| formula | space group | functional | remark | result |
|---|---|---|---|---|
| Cmcm NbB(010)/P-6m2 WC(10-10) | - | r²SCAN+rVV10 | - | work per unit area to separate the interface into two free surfaces 5.30 J/m²; minimum interfacial distance 2.03 Å; contact potential difference Φ(NbB) − Φ(WC) -1.31 eV |
| HfTiN2 | R-3m | r²SCAN | - | volume per atom 11 Å^3/atom |
| ZrNiGa | P-62m | r²SCAN | - | r2SCAN work of adhesion to Cu(001) 3.38 J/m² |
| bilayer with InOCl on top of WTeSe | - | r²SCAN+rVV10 | - | interface binding energy 11.9 meV Å⁻²; interlayer separation 3.37 Å; interfacial dipole step ΔV 0.0116 eV |
| ZrNCl bilayer | - | r²SCAN+rVV10 | this method failed a lab check: normal stiffness | normal stiffness Kn 48.8 GPa/nm |
| P-3m1 BaMg2Sb2(0001)/Pm-3m BaZrO3(110) | - | r²SCAN+rVV10 | - | work per unit area to separate the interface into two free surfaces 1.02 J/m²; minimum interfacial distance 1.93 Å; interface dipole barrier 0.787 eV |
| Fm-3m YN(100) on top of I-42m Ag2BaGeS4(001) | - | r²SCAN+rVV10 with HSE06 band edges | - | valence-band edge of YN above that of Ag2BaGeS4 0.749 eV; conduction-band edge of YN above that of Ag2BaGeS4 0.187 eV |
| Pm-3m LaCd(111)/P4/mmm FePt(101) | - | r²SCAN+rVV10 | - | work per unit area to separate the interface into two free surfaces 2.88 J/m²; minimum interfacial distance 2.76 Å; contact potential difference Φ(LaCd) − Φ(FePt) -1.08 eV |